Simulation summary

formula; symmetry; system; theory; result
monoclinic CaGa2S2Te2; C2; -; r2SCAN+D3(BJ)-ATM; "lowest optical phonon at the zone centre (negative if imaginary) 48.38 cm⁻¹; mean electronic relative permittivity 5.936; long-wavelength refractive index (mean over directions) 2.436"
CuAu-type IrNb; -; ε = -1.5% along [100], all other strain components zero; PET-OMAD-S (machine-learned potential); lowest optical phonon at the zone centre (negative if imaginary) 154.5 cm⁻¹